DFT results

[r2SCAN+rVV10] (13-3)-oriented Mg3Se2S surface (#9): surface energy per unit area = 0.67 J m⁻²
[DD-RSH-CAM with spin-orbit coupling] InAl2P3 (#9): calculated E_gap = 2.44 eV